When Sn_Si in LaPd2Al4Si (space group #129) (1 in 4) is calculated with WC, the electronic density of states near the Fermi level (within about 0.4 eV) is 0.363 states/eV per atom.
When Mn substituting for Mo in TaMoFe4 (space group F-43m) (1 in 4) is calculated with mBEEF, the electronic density of states near the Fermi level (within about 0.4 eV) is 0.831 states/eV per atom, the spin polarization near the Fermi level is 6.49 %, the total spin magnetic moment of the cell is 40.5 Bohr magnetons and the highest spin moment of any atom is 3.753 Bohr magnetons.
We ran PBEsol on Y_Hf in Hf3Zn3N (space group #227) (1 in 12) (remark: doubtful: the average over energy may be far from the value at the Fermi level itself, and can even change the other way) and found that its electronic density of states near the Fermi level (within about 0.4 eV) is 0.569 states/eV per atom.
When Y_La in La2Pd4ZnAl3 (space group #21) (1 in 8) is calculated with vdW-DF2, the electronic density of states near the Fermi level (within about 0.4 eV) is 0.690 states/eV per atom.
When Ni3Ag7Cu2Sn4 (space group #6) is calculated with HSE06, the electronic density of states near the Fermi level (within about 0.4 eV) is 0.315 states/eV per atom.
We ran optB88-vdW on V_Cu^× (next to 4 Au and 8 Cu) in AuCu4 (space group #71) (35-atom cell) and found that its electronic density of states near the Fermi level (within about 0.4 eV) is 0.294 states/eV per atom.
We ran PBEsol+SOC on Mn3CuIn4 (space group I4/mmm) (remark: not the ground state) and found that its electronic density of states near the Fermi level (within about 0.4 eV) is 0.612 states/eV per atom, its highest spin moment of any atom is 3.023 Bohr magnetons and its maximum absolute local orbital moment is 0.020 Bohr magnetons.
When a neutral Au-on-Mg antisite (site 2 of 5) in Mg12AuIn3 (space group P4/mmm) (32-atom cell) is calculated with OFR2 (remark: doubtful), the electronic density of states near the Fermi level (within about 0.4 eV) is 0.421 states/eV per atom.
We ran r2SCAN on SrIrRhO6 (space group #149) and found that its electronic density of states near the Fermi level (within about 0.4 eV) is 0.506 states/eV per atom, its spin polarization near the Fermi level is 28.56 % and its highest spin moment of any atom is 0.842 Bohr magnetons.
When Zr_Sc (site 3 of 3) in ordered Mg0.2Zn0.8Sc (space group #123) (1 in 20) is calculated with PBEsol, the electronic density of states near the Fermi level (within about 0.4 eV) is 0.891 states/eV per atom.
When ordered W0.5Mo1.5N (space group #115) is calculated with HSE06, the electronic density of states near the Fermi level (within about 0.4 eV) is 0.510 states/eV per atom.
We ran r2SCAN+rVV10 on H_i^× in WPt6Ni (space group #123) (32-atom cell) and found that its electronic density of states near the Fermi level (within about 0.4 eV) is 0.738 states/eV per atom, its spin polarization near the Fermi level is -27.79 %, its total spin magnetic moment of the cell is 5.293 Bohr magnetons and its highest spin moment of any atom is 0.981 Bohr magnetons.
When Co_Ru in RuIr3 (space group #139) (1 in 8) is calculated with r2SCAN+rVV10, the electronic density of states near the Fermi level (within about 0.4 eV) is 0.832 states/eV per atom, the spin polarization near the Fermi level is -2.54 % and the highest spin moment of any atom is 1.957 Bohr magnetons.
We ran PBEsol on Na_Ir in IrSn2 (space group #225) (1 in 8) and found that its electronic density of states near the Fermi level (within about 0.4 eV) is 0.386 states/eV per atom.
When Mg2InCuAl3Ge2 (space group #38) is calculated with MS-PBEl, the electronic density of states near the Fermi level (within about 0.4 eV) is 0.316 states/eV per atom.
When TiTa4Mo (space group #2) is calculated with HSE06, the electronic density of states near the Fermi level (within about 0.4 eV) is 0.856 states/eV per atom.
When a neutral B interstitial in PtPd8 (space group I4/mmm) (27-atom cell) is calculated with TASK, the electronic density of states near the Fermi level (within about 0.4 eV) is 1.452 states/eV per atom.
We ran r2SCAN+rVV10 on Ta5MoC5 (space group #1) and found that its electronic density of states near the Fermi level (within about 0.4 eV) is 0.328 states/eV per atom and its mixing energy relative to Mo6C5 and Ta6C5 in the C2/m structure is -9.816 meV atom⁻¹.
When V_Fe^× (4-fold site) in ZrFe6P4 (space group #187) (33-atom cell) is calculated with WC, the electronic density of states near the Fermi level (within about 0.4 eV) is 0.777 states/eV per atom.
When V_La^× in CaLaAgSi3 (space group #69) (24-atom cell) is calculated with N12, the electronic density of states near the Fermi level (within about 0.4 eV) is 0.332 states/eV per atom.
We ran SCAN on L21 TiCu2Al and found that its electronic density of states near the Fermi level (within about 0.4 eV) is 0.389 states/eV per atom.
When Nb4IrPd3Si4 (space group #6) is calculated with HSE06, the electronic density of states near the Fermi level (within about 0.4 eV) is 0.370 states/eV per atom.
When V_Ni^× (site 1 of 3) in PtNi5Al6 (space group #47) (24-atom cell) is calculated with HSE06, the electronic density of states near the Fermi level (within about 0.4 eV) is 0.299 states/eV per atom.
We ran r2SCAN on Hf2ZrCr2N5 (space group #166) and found that its electronic density of states near the Fermi level (within about 0.4 eV) is 0.274 states/eV per atom, its spin polarization near the Fermi level is 1.44 % and its highest spin moment of any atom is 2.566 Bohr magnetons.